| crystal | symmetry | functional | result |
|---|---|---|---|
| LaMgRu | C2/m | DFT-r2SCAN | La 5d PDOS per atom integrated over occupied states 2.4; centroid of the occupied La 5d PDOS (EF = 0) -1.98 eV; La 4f PDOS per atom integrated over occupied states 0.2; centroid of the occupied La 4f PDOS (EF = 0) -1.45 eV; Ru 4d PDOS per atom integrated over occupied states 7.6; centroid of the occupied Ru 4d PDOS (EF = 0) -1.90 eV |
| Ba2AgRuO6 | Pmmn, no. 59 | DFT-r2SCAN | avg. Bader charge (Ag) 0.98 e; avg. Bader charge (Ba) 1.62 e; avg. Bader charge (Ru) 2.21 e; avg. Bader charge (O) -1.07 e |
| YCu6In6 | Immm | DFT-r2SCAN | avg. Bader charge (Y) 1.55 e; avg. Bader charge (Cu) -0.26 e; avg. Bader charge (In) 0.00 e |
| Ni8Ga2Sb | C2/m, no. 12 | DFT-r2SCAN | worst-axis ρ0λ 11.2 ×10⁻¹⁶ Ω m² |